clean monoclinic HfO2(001) slab, O atom (in HO2; bonded to H and O, and to Hf of the surface; donating an H bond to O) of reacted H2O2 (split into HO2 (on Hf) and H (on O)), coverage 0.95 × 10¹⁴ cm⁻² by r2SCAN ΔSCF on r2SCAN+rVV10 geometries (remark: its lab check passed, but had no case like this; the surface is metastable, as it has a lower form; other products may be lower; less sure, as electrons probably drifted into a level that the hole pulls down) => EB(O 1s) (adsorbate-free surface E_vac = 0, calibrated to one experimental line) 539.17 eV, binding energy offset of the oxygen 1s photoemission peak from the substrate's own peak 3.12 eV, ΔBE_final(O 1s) vs. substrate peak 0.73 eV
Ir atom inserted into amorphous TiO2, midgap Fermi level by HSE06 on r2SCAN geometries (remark: not checked against measurements; a learned potential made the glass) => stable charge state q 3 e
wz-ZnO with a cation-site Co concentration of 4.17%, cell and ions relaxed to zero stress, single Zn46Co2O48 SQS cell by HSE06 (remark: the same calculation in r2SCAN+rVV10 missed its lab check) => in-plane optical dielectric constant (perpendicular to c) 3.73, electronic contribution-only relative permittivity ε∞,33, 3 ∥ c 3.79
reaction SiH3Cl* → SiH3* + Cl* on Si-terminated MnP-type RhSi(011) (axes b < a < c) precovered with 8.8 Cl per nm², A = 1.58 nm² by rev-vdW-DF2 => transition-state Si–Cl bond length for the bond being broken 2.36 Å, absolute value of the transition-state imaginary frequency, frozen slab 217 cm-1, q_Bader(ads) at the TS 0.02 e, zero-point vibrational energy correction to the forward reaction barrier -0.04 eV
Rh [Fm-3m], solute Mn on the (111) surface, unreconstructed, with the B step (close-packed, with a triangular microfacet), on the vicinal (332) surface with terraces 12.3 Å wide, one Mn per 8.0 Å of step, with Mn as an adatom on the terrace, in an hcp hollow by LDA on rescaled PBEsol geometries => atomic magnetic moment of manganese 3.8 μ_B
clean (110) surface of tantalum, surface Ta atom (bonded to H and 10 Ta, and to Si of the adsorbate; 0.1 Å above the adsorbate-free surface's top heavy atom) beside the adsorbed product of the step SiH2Cl* → SiH2* + Cl* (earlier: SiH2Cl2 dissociates at its bond to Cl), coverage 0.81 × 10¹⁴ cm⁻² by r2SCAN ΔSCF on r2SCAN+rVV10 geometries (remark: its lab check passed, but had no case like this; the product may have lower forms) => EB(Ta 4f7/2) (EF = 0, calibrated to one experimental line) 21.97 eV, binding energy offset of the tantalum 4f7/2 photoemission peak from the substrate's own peak 0.40 eV, Ta 4f7/2 XPS shift due to initial-state effects, measured from the substrate's own peak 0.44 eV, ΔBE_final(Ta 4f7/2) vs. substrate peak -0.04 eV
α-cristobalite SiO2(101) surface with 4.9 single silanol groups per nm², N atom (in C10H18HfNO; bonded to 2 C and Hf) of the adsorbed product of the step O-Hf(C5H5)(NMe2)2* + iPrOH → O-Hf(C5H5)(NMe2)(OiPr)* + HNMe2 (earlier: HfCp(NMe2)3 binds at O-H and loses NMe2 as HNMe2), coverage 0.61 × 10¹⁴ cm⁻² by PBEsol ΔSCF on r2SCAN+rVV10 geometries (remark: not checked against measurements; the product may have lower forms) => N 1s CLS referenced to N bonded to 2 C and Hf in free CpHf(NMe2)3, average of 3 like atoms 0.26 eV
Ta(NH2)I4* dissociation into TaI4* + NH2* on the nitrogen-terminated (10-11) surface of ε-TaN by r2SCAN+rVV10//rev-vdW-DF2 (remark: this method puts whole depositions too far uphill) => surface reaction energy ΔE, each adsorbate in its own cell -0.55 eV